According to PET-OMat-S (machine-learned potential), RhPdZnAl intermetallic (P4mm, No. 99) (remark: without LO-TO splitting) has a highest Γ-point phonon frequency of 313 cm^-1.